First-principles data

crystal; space group; case; theory; remark; result
monoclinic HfO2; P21/c; S on O's site next to Sc on Hf's site, charge +1, on the O site with 3 Hf at 2.04 to 2.14 Å, atom: Sc with 6 O at 2.02 to 2.29 Å and 1 S at 2.46 Å, part of the defect; HSE06 ΔSCF on r²SCAN geometries; such values missed their lab check, which had only other elements; Sc 2p BE shift referenced to the scandium-on-hafnium defect with charge -1 0.20 eV
bixbyite Sc₂O₃; -; zirconium–vacancy complex (Zr(Sc)–V(O)), charge +1, on the Sc site with 6 O at 2.08 to 2.16 Å, atom: Sc with 5 O at 2.06 to 2.14 Å, 2.1 Å from the defect; r²SCAN ΔSCF; such values missed their lab check, which had only other elements; "Sc 2p XPS chemical shift vs. the equivalent site in the defect-free crystal -0.51 eV; Sc 2p BE shift referenced to the mean over Sc sites in the pristine host -0.54 eV; initial-state component of the scandium 2p XPS chemical shift, referenced to the same crystallographic site in the defect-free host 0.21 eV; screening contribution to the Sc 2p binding-energy shift with respect to the corresponding site in the pristine crystal -0.72 eV"
4H-SiC; -; oxygen–scandium complex (O(C)–Sc(Si)), 4H polytype, charge -1, on the C site with 4 Si at 1.88 to 1.90 Å and the Si site with 4 C at 1.88 to 1.89 Å, atom: Sc with 1 O at 2.11 Å and 3 C at 2.12 to 2.28 Å, part of the defect; r²SCAN ΔSCF; such values missed their lab check, which had only other elements; "Sc 2p BE shift referenced to the scandium-on-silicon defect with charge -1 0.06 eV; initial-state component of the Sc 2p XPS chemical shift, referenced to scandium substituting for silicon in the -1 charge state 0.43 eV; Sc 2p XPS shift due to final-state effects (referenced to scandium substituting for silicon in the -1 charge state) -0.37 eV"